DFT results

| Compound | Case | Method | Remark | Lower bound on log10(r_uptake on Cu(111) / r_uptake on SiO₂) at 250 °C | Lower bound on log10(r_uptake on Cu(111) / r_uptake on SiO₂) at 350 °C | Upper estimate of log10 of the uptake rate on Cu(111) relative to SiO₂ at 250 °C | Upper estimate of log10 of the uptake rate on Cu(111) relative to SiO₂ at 350 °C |
|---|---|---|---|---|---|---|---|
| clean Cu(111) compared with amorphous SiO₂ with an OH density of 4.1 nm⁻² | initial uptake of bis(tert-butylimido)bis(dimethylamido)molybdenum with no inhibitor, precursor partial pressure 10 Pa | transition-state theory on rev-vdW-DF2//r2SCAN+rVV10 (no better than guessing on published processes) | this method missed its lab check on sticking probabilities; first steps on ideal surfaces, not a film's selectivity; one patch of a glass that a learned potential made; the limits are for a further step that takes 1 s or no time; the slab has a lower form; this approach missed its lab check on selectivity; uptake on SiO2 may be too high | -6.1 | -7.3 | -4.9 | -5.6 |